Computed values

Crystal & Symmetry & Theory & Remark & net magnetic moment μ [μ_B/atom] \\
\hline
scandium beryllium germanide ScBeGe & #109 & r2SCAN & - & 0.00 \\
O6Pb2SbY & #15 & r2SCAN & - & 0.00 \\
potassium cobalt chloride K2CoCl6 & #139 & r2SCAN+U+rVV10 & - & 0.00 \\
cesium silver sulfide CsAgS & #63 & optB86b-vdW & - & 0.00 \\
Zr-Ti-Ga compound ZrTi2Ga4 & #139 & r2SCAN & - & 0.00 \\
tantalum nickel boride TaNi2B2 & #139 & r2SCAN & the magnetic order is undecided & 0.00 \\
TiVF6 & R-3 & r2SCAN+rVV10 & - & 0.38 \\
rubidium copper mercury bromide Rb2CuHgBr6 & #2 & r2SCAN+rVV10 & - & 0.00 \\